DFT results

We ran r2SCAN on missing O atom with F added, near the boundary of amorphous La₂O₃ on amorphous SiO₂ (0.3 Å into the amorphous SiO2 from interface 1) (remark: one site in one model; the glass itself may hold the carrier; includes a wider rearrangement of the stack; its depth differs with its charge; the same calculation in HSE06 missed its lab check) and found that its transition level above valence band of amorphous La2O3 (+1/-1) is 2.96 eV.